DFT results

Formula, Space group, measured, Functional, Result
orthorhombic Gd3 Sn7, "Cmmm, #65", -, r2SCAN, 44 component of the elastic stiffness tensor in Voigt notation 33.2 GPa; 55 component of the elastic stiffness tensor in Voigt notation 59.1 GPa; 66 component of the elastic stiffness tensor in Voigt notation 35.4 GPa
orthorhombic Co1 Ni5 Ti2, "Pbam, #55", -, r2SCAN, formation enthalpy -0.40 eV atom⁻¹
xilingolite (Pb3Bi2S6), -, "density = 7.08 g/cm³ (xilingolite, directly measured)", r2SCAN+rVV10, shear modulus 22.9 GPa; tensile modulus 59.8 GPa; Poisson ratio 0.30; crystallographic density Dx 7.10 g/cm3; bulk modulus 50.6 GPa; universal anisotropy index A^U 0.84
orthorhombic Cl3 F1 Rb2 V1, "Immm, #71", -, HSE06, computed Eg (direct) 4.04 eV
monoclinic C7H7N3O, "P21/c, #14", -, r2SCAN+rVV10, ⟨V_Bader⟩(C) 9.6 Å^3; ⟨V_Bader⟩(H) 5.5 Å^3; ⟨V_Bader⟩(O) 16.8 Å^3; ⟨V_Bader⟩(N) 12.3 Å^3
Y4CP, C2/c, -, r2SCAN+rVV10, Bader partial charge averaged over Y sites 1.14 e; Bader partial charge averaged over C sites -2.43 e; Bader partial charge averaged over P sites -2.14 e
tetragonal Fe1 Ge2 Zr2, "P4/mbm, #127", -, r2SCAN, real part ε1 of the complex permittivity for 633 nm light 3.9; imaginary part of the relative permittivity at 633 nm 17
rhombohedral Li3 O8 Pt1 Sc3, "R-3m, #166", -, r2SCAN shifted to the HSE06 gap, "direct absorption onset at α = 1 μm⁻¹ 4.57 eV; computed absorption edge offset above Eg 0.61 eV; direct absorption onset at α = 10 μm⁻¹ 5.54 eV; direct absorption coefficient at 589 nm 0.00 per μm; ideal solar cell efficiency η (thickness L = 0.5 μm, direct absorption) 0.0 %"
Sc2V4O9, P2/c, -, HSE06, computed band-gap energy 2.37 eV
orthorhombic Ag2 O4 Te1, "Fddd, #70", -, r2SCAN, magnitude of the O quadrupole coupling constant 8.89 MHz; maximum oxygen nuclear quadrupole resonance (NQR) frequency 2.64 MHz
Rb3IrH6, Fm-3m, -, r2SCAN, V/N 16.4 Å³ per atom
hexagonal Cu4 La1 Pt1, "P-6m2, #187", -, r2SCAN, 11 component of the elastic stiffness tensor in Voigt notation 177 GPa; 12 component of the elastic stiffness tensor in Voigt notation 101 GPa; 13 component of the elastic stiffness tensor in Voigt notation 89.9 GPa; 33 component of the elastic stiffness tensor in Voigt notation 214 GPa; 44 component of the elastic stiffness tensor in Voigt notation 35.0 GPa